Simulation summary

When an O atom (bonded to 3 Al at 1.76 to 1.83 Å; 3.4 Å from the defect's centre; 4.1 Å into the amorphous Al2O3 from the interface) at an O vacancy with 2 N in place of 2 O beside it (charge 0; 0.7 Å into the amorphous Al2O3 from the interface) in a stack of non-crystalline Al$_{2}$O$_{3}$ layer over a non-crystalline InGaZn$_{4}$O$_{7}$ underlayer is calculated with HSE06 ΔSCF (remark: atoms' shifts narrowly missed their lab check; one small model of the interface; includes a wider rearrangement of the stack; atoms move off their sites), the E$_{B}$ − ⟨E$_{B}$⟩ for O 1s (average taken inside the amorphous Al$_{2}$O$_{3}$ without the defect) is -0.40 eV.
We ran HISS on H_i near the Al$_{2}$O$_{3}$/InAs(001) interface with In termination (7.1 Å into the InAs from interface 1, the upper cation-terminated (001) face of InAs against Al2O3, bonded to 1 As at charge +1, bonded to 1 In at charge -1) (remark: one site in one model; its depth differs with its charge; the same calculation in HSE06 missed its lab check) and found that its spacing of the (q/q−1) and (q+1/q) charge transition levels, U_eff = ε(q/q−1) − ε(q+1/q), at q = 0 is -0.97 eV.
We ran r2SCAN molecular dynamics on one impact of a neutral 25 eV He atom on clean (100)-oriented tungsten surface (incident along the normal, on a line that passes 1.63 Å from W at the top and 1.06 Å from W 1.5 Å below the top, slab at 0 K, depths below the host's highest atom, negative above it) (remark: one trajectory, not a mean) and found that its rise in potential energy 12.2 fs into the simulation is 9.56 eV, its rise in potential energy 14.7 fs into the simulation is 9.13 eV, its rise in potential energy 26.1 fs into the simulation is 22.36 eV, its rise in potential energy 56.6 fs into the simulation is 10.56 eV, its rise in potential energy 114 fs into the simulation is 14.01 eV and its rise in potential energy 215 fs into the simulation is 13.58 eV.
We ran ωB97M-V//ωB97X-D3(BJ) on the pre-reaction complex of the gas-phase ligand exchange GaHF$_{2}$ + BH$_{3}$ → GaH$_{2}$F + BH$_{2}$F (singlet) (remark: not checked against measurements) and found that its enthalpy at 298 K with respect to the infinitely separated reactants is -96.3 kJ/mol.